Simulation summary

## Ce4C2IBr4 in C2/m
r2SCAN+rVV10 results
electrons per atom (filled shells, I 5p): 5.2
band centre from the Fermi level (filled shells, I 5p): -4.41 eV
electrons per atom (filled shells, Br 4p): 5.3
band centre from the Fermi level (filled shells, Br 4p): -5.18 eV